DFT results

formula  case  method  remark  ground-state q_Bader(Al) [e]  Bader charge on Al in the core-hole state, including the charge of the hole [e]
clean (111) surface of aluminum  surface Al atom (bonded to 6 Al, and to Cl of the adsorbate; 0.3 Å above the adsorbate-free surface's top heavy atom) beside the adsorbed product of the step AlCl3 → AlCl2* + Cl*, coverage 0.91 × 10¹⁴ cm⁻²  r2SCAN on r2SCAN+rVV10 geometries  the product may have lower forms  0.83  -0.43